Computed values

Crystal; Symmetry; Case; Functional; Remark; Result
rutile germanium dioxide; P42/mnm, #136; manganese dopant on a germanium site (MnGe), net spin 3 μB at charge 0 and 4 μB at charge -1; HSE06; "a lower electronic state was found; such energies were too low in their lab check"; "photon energy of vertical emission on electron capture at charge 0, if radiative 0.13 eV; vertical photoionization energy for electron emission from charge state -1 2.43 eV; vertical transition energy for radiative hole capture, initial charge state -1 1.35 eV; optical ionization energy (vertical) for hole detrapping from charge 0 3.64 eV"
monoclinic hafnium oxide; P21/c, #14; pair made of a scandium dopant on a hafnium site and the copper interstitial (Sc_{Hf}–Cu_{i}), net spin 1 μB at charge -1 and 0 μB at charge -2; HISS; "one charge is never the lowest (negative U); the host also self-traps holes; such values missed their lab check"; vertical transition energy for radiative hole capture, initial charge state -2 4.59 eV